According to PET-OMAD-S (machine-learned potential), Nb2MoAu in P4/mmm (remark: without LO-TO splitting) has a top zone-centre optical mode of 247 cm^-1.
According to PBEsol, GaAlNP in Pmn2_1 (remark: without LO-TO splitting) has a top zone-centre optical mode of 647 cm^-1.